DFT results

A surface O atom (bonded to Si, and to Sb of the adsorbate; 0.4 Å below the adsorbate-free surface's top heavy atom) beside the adsorbed product of the step O-SbBr2* + H2O → O-SbBr(OH)* + HBr (earlier: SbBr3 binds at O-H and loses Br as HBr) on α-cristobalite SiO₂(101) surface with 4.9 single silanol groups per nm² (coverage 0.61 × 10¹⁴ cm⁻²) was studied in r2SCAN on r2SCAN+rVV10 geometries (remark: the product may have lower forms), where its ground-state partial charge on O from Bader analysis equals -1.46 e.
An O atom (bonded to C; one of 5 alike) of intact adsorbed W(CO)6 on fluorinated monoclinic HfO2(-111), with 18.3 F per nm² (coverage 0.76 per nm²) was studied in r2SCAN on r2SCAN+rVV10 geometries (remark: the surface is metastable, as it has a lower form; a bond of the surface opens), where its ground-state partial charge on O from Bader analysis equals -1.13 e, its Q_Bader of O (final state, incl. core-hole charge) equals -0.67 e, its number of electrons gained by the adsorbate on core-hole formation from Bader analysis, which overestimates the charge transfer equals 0.05 and its spread of initial-state O 1s binding-energy shifts over like sites (maximum minus minimum) equals 0.42 eV.
Within r2SCAN on r2SCAN+rVV10 geometries, a surface O atom (bonded to 4 La; 0.7 Å below the adsorbate-free surface's top heavy atom) beside intact adsorbed hexafluoroacetylacetone (enol) on La₂O₃(0001) (hexagonal phase, clean surface) (coverage 0.83 × 10¹⁴ cm⁻²) is found to have a ground-state partial charge on O from Bader analysis of -1.35 e.
The Ge_Zr–Ge_Zr center in m-ZrO₂ (charge 0, atom: O with 1 Ge at 1.88 Å and 2 Zr at 2.20 to 2.22 Å, 1.9 Å from the defect) was studied in r2SCAN, where its ground-state q_Bader(O) equals -1.29 e and its Δq_Bader(O) relative to the pristine bulk equals 0.07 e.
Within r2SCAN, the Ca_Al–Si_Al center in sapphire (Al₂O₃) (charge 0, atom: O with 1 Si at 1.83 Å, 2 Al at 1.84 to 1.90 Å and 1 Ca at 2.33 Å, 1.8 Å from the defect) is found to have a ground-state q_Bader(O) of -1.63 e and a Δq_Bader(O) relative to the pristine bulk of 0.04 e.